First-principles data

Formula; Space group; System; experiment; Method; Remark; Result
FeNiSi2; P4/mmm; -; -; HSE06; -; "density of states within about 0.2 eV of the Fermi level 0.152 states/eV per atom; spin polarisation near the Fermi level 4.90 %; shear modulus (Hill average) 37.41 GPa; Young's modulus (Hill average) 105.6 GPa; elastic constant C11 269.6 GPa; elastic constant C12 168.0 GPa"
Ba2CuNiGe6; Amm2; under 4 GPa; -; PBEsol; without LO-TO splitting; top optical phonon 238 cm⁻¹
Au2Ni3Sn2; R-3m; -; -; r²SCAN; -; resistivity at 300 K 12.8 μΩ cm
tetragonal rutile tin dioxide; -; under uniaxial strain of +1.6% in the [110] direction; -; BEEF-vdW; -; "energy relative to the unstrained cell 2.707 meV/atom; uniaxial stress, positive in tension 4.544 GPa"
phi-AgIn2; I4/mcm; -; band gap 0 eV (C16, a metal, no gap); LDA (VWN); -; theoretical band gap 0.00 eV
Co8Sn; I4/mmm; -; -; r²SCAN; -; "density 9.195 g/cm³; mean distance to the nearest neighbour 2.410 Å; lattice constant a 7.667 Å; lattice constant c 3.626 Å; mean distance from the Co site to its 12 nearest neighbours 2.550 Å"
NiSi2 (nickel disilicide); Fm-3m; +2.4% isotropic strain within the (111) plane; unstrained NiSi2 (Fm-3m): resistivity 50 μΩ cm (approximate value, silicide formed at 750 C); r²SCAN; -; resistivity at 300 K 11.7 μΩ cm
YTi2N3; I4/mmm; lattice fixed to that of YZr2N3; -; PBEsol; without LO-TO splitting; top optical phonon 524 cm⁻¹
InGa2NAs2; Imm2; -; -; r²SCAN; -; density of states within about 0.2 eV of the Fermi level 0.046 states/eV per atom
MgNiTh2N4; Pmm2; +3% [001]/[100] shear strain; -; PET-MAD-S 1.6 (machine-learned potential); -; lowest optical phonon at the zone centre (negative if imaginary) 73.80 cm⁻¹
NaRb2TlBr6; R-3; -; -; r²SCAN; -; energy of formation -1.53 eV per atom
Mn3Zn2Al; Cmmm; -; -; HSE06; -; "density of states within about 0.2 eV of the Fermi level 0.290 states/eV per atom; spin polarisation near the Fermi level -24.53 %; largest spin moment on one atom 4.227 μB"
K2CdSnS4; I-4; under 2 GPa; -; PBEsol; -; volume 25.9 Å³ per atom
NaAlTe2; I-42d; lattice fixed to that of AgAlTe2; -; r²SCAN; -; theoretical band gap 3.08 eV
Pd3Zn; Pm-3m; -0.75% isotropic strain within the (001) plane; -; r2SCAN-L; -; volume 14.8 Å³ per atom
PdCu; R-3m; lattice fixed to that of PdAg; -; PBEsol; -; "resistivity times mean free path, ρλ (in the basal plane) 7.522 10⁻¹⁶ Ω m²; resistivity times mean free path, ρλ (along c) 12.19 10⁻¹⁶ Ω m²"
La3YIn4S12; Pm; -; -; MS0; -; volume 23.3 Å³ per atom
Sr6SnS8; Fm-3m; -; -; PBEsol; -; volume 27.6 Å³ per atom
SrLa2Ag; P4mm; -; -; SG4; doubtful; mean Fermi velocity 2.463 10⁵ m/s
beta1-trinickel silicide; -; -; -; MACE-MPA-0 (machine-learned potential); -; volume 10.8 Å³ per atom
Zr3S2Se4; R3; under 1 GPa; -; GFN1-xTB (tight binding); doubtful: it relaxed to a cell whose proportions differ from the given one's by over 8%; lowest optical phonon at the zone centre (negative if imaginary) 50.76 cm⁻¹
PtZn5; P2/m; -; -; PBEsol; -; "density of states within about 0.4 eV of the Fermi level 0.251 states/eV per atom; highest zone-centre vibration of the computed cell 213.8 cm⁻¹"
Ba2Sr2Ti2Te3Se5; P1; -; -; AM05; doubtful: it includes the strain energy of another functional's geometry; energy of mixing from BaSrTiSe4 and BaSrTiTe4 in the P21/m structure 13.04 meV/atom
Na2PbCdCl6; R3; -; -; r²SCAN; -; volume 26.6 Å³ per atom